Formula	Functional	Remark	Result
Fm-3m BaO(100) on C2/c ZrMo2O8(001)	r2SCAN+rVV10	-	W_sep 0.95 J/m²; minimum distance across the interface d_min 1.79 Å; interface dipole (ID) -2.00 eV
trigonal Ta2C (01-11)/orthorhombic Sn2S3 (001) interface	r2SCAN+rVV10	this method failed a lab check: work of separation	W_sep 1.99 J/m²
fcc Co (111)/rhombohedral Sb (0001) interface	r2SCAN+rVV10	-	W_sep 1.65 J/m²; minimum distance across the interface d_min 2.63 Å; Φ(Co) − Φ(Sb) 0.88 eV
I4/mcm Ta2Ni(211) on Pnma SnSe(100)	r2SCAN+rVV10	this method failed a lab check: work of separation	W_sep 2.46 J/m²
Mo(110) on RhSi(001) (FeSi structure)	r2SCAN+rVV10	-	W_sep 4.20 J/m²; W_adh (upper limit 2 × metal surface energy) 4.20 J/m²; contact angle (CA) 76 °; interface distance d_int 1.99 Å
rhombohedral RbTmO2 (0001)/rhombohedral BaSiF6 (11-20) interface	r2SCAN+rVV10	-	W_sep 0.21 J/m²; minimum distance across the interface d_min 2.90 Å; interface dipole (ID) -0.12 eV
hexagonal NiAs (10-10)/cubic PbS (110) interface	r2SCAN+rVV10	this method failed a lab check: work of separation	W_sep 0.63 J/m²
hexagonal Be (0001)/tetragonal Ta2Ni (101) interface	r2SCAN+rVV10	-	W_sep 4.22 J/m²; minimum distance across the interface d_min 2.10 Å; Φ(Be) − Φ(Ta2Ni) 0.96 eV